{"formula": "CH4/Cu2O(111), clean surface", "case": "coverage 0.81 per nm², intact", "xc": "r2SCAN+rVV10", "remark": "distant slab atoms move, so it may depend on the cell's size; the surface is metastable, as it has a lower form", "adsorption energy E_ads (negative = exothermic) [eV]": -0.33}